[HSE] tetragonal Sr₂Pd₂Ag(100) in No. 127, film thickness 14.8 Å: DOS within ~0.2 eV of EF = 0.335 states/eV per atom